{"compound": "rutile TiO2(100)", "system": "slab thickness = 11.6 Å", "method": "optB86b-vdW", "electron affinity [eV]": 5.77, "experimental value": "TiO2 (rutile, P42/mnm): electron affinity 3.9 eV (approximate)"}
{"compound": "Cs2Tl2Cl3F3", "space_group": "R3m", "system": "neutral Cl vacancy, supercell of 30 atoms", "method": "GGA-PBE", "mean outward shift of the defect site's first shell of neighbours [Å]": -0.121, "largest shift of a host atom [Å]": 1.169}
{"compound": "Al2Cl3F3", "space_group": "Fmmm", "method": "SevenNet-l3i5 (machine-learned potential)", "elastic Debye temperature [K]": 538.9}
{"compound": "ZrOsP", "space_group": "P-62m", "system": "Ta on the Zr site, doped with 11.1% tantalum", "method": "r²SCAN", "lattice constant a [Å]": 6.393, "lattice constant c [Å]": 3.908, "mean distance from the doped site to its 15 nearest neighbours [Å]": 2.962, "change in volume per atom [%]": -0.231}
{"compound": "Fe2CoNi", "space_group": "I-4m2", "method": "GGA-PBE", "lattice constant a [Å]": 3.521, "lattice constant c [Å]": 7.381, "density [g/cm³]": 8.323, "mean distance to the nearest neighbour [Å]": 2.490, "shortest distance between two atoms [Å]": 2.490}
{"compound": "Hf3Fe3Pb2Ge", "space_group": "P-6", "method": "GGA-PBEsol", "remark": "doubtful", "density of states within about 0.4 eV of the Fermi level [states/eV per atom]": 0.666, "spin polarisation near the Fermi level [%]": -34.50}
{"compound": "AgPd2AuSn2", "space_group": "P-3m1", "method": "GGA-PBEsol", "lattice constant a [Å]": 4.654, "lattice constant c [Å]": 5.632, "density [g/cm³]": 11.87, "mean distance to the nearest neighbour [Å]": 2.731, "shortest distance between two atoms [Å]": 2.688}
{"compound": "TaVO5(010)", "space_group": "P2_1/m", "system": "slab thickness = 7.4 Å", "method": "HSE", "calculated smallest direct gap [eV]": 3.197}
{"compound": "TiTaNbC3", "space_group": "P3m1", "system": "Sn on the Ta site, 1 of 4 replaced", "method": "MACE-MPA-0 (machine-learned potential)", "substitution energy [eV]": 5.48}
{"compound": "In2Ga2P3As", "space_group": "Amm2", "method": "GGA-PBEsol", "hole mass (harmonic mean over directions) [m_e]": 0.117, "shear modulus (Hill average) [GPa]": 38.38, "Young's modulus (Hill average) [GPa]": 97.58, "Poisson's ratio (Hill average)": 0.271, "Vickers hardness (empirical estimate) [GPa]": 5.796, "longitudinal speed of sound in a polycrystal [km/s]": 5.054}
{"compound": "CdHgSSe(11-20)", "space_group": "R3m", "system": "slab thickness = 6.3 Å", "method": "HSEsol", "calculated smallest direct gap [eV]": 2.059}
{"compound": "Ir3Rh(100)", "space_group": "I4/mmm", "system": "slab thickness = 3.8 Å", "method": "GGA-PBE", "remark": "doubtful: it includes the strain energy of another functional's geometry", "surface energy [J/m2]": 2.81}
{"compound": "CsCl-type YRh(110)", "system": "slab thickness = 4.8 Å", "method": "GGA-PBEsol", "surface energy [J/m2]": 1.28}
{"compound": "Mo6CoIr", "space_group": "Pm-3", "method": "LDA", "calculated band gap [eV]": 0.00}
{"compound": "Cs2SiAsP", "space_group": "Ima2", "method": "GGA-PBEsol", "lattice constant a [Å]": 6.283, "lattice constant b [Å]": 14.26, "lattice constant c [Å]": 7.485}
{"compound": "Hg4Te3Se", "space_group": "P-43m", "system": "neutral Se-on-Te antisite, 32-atom cell", "method": "GGA-PBEsol", "mean outward shift of the defect site's first shell of neighbours [Å]": -0.117, "largest shift of a host atom [Å]": 0.117}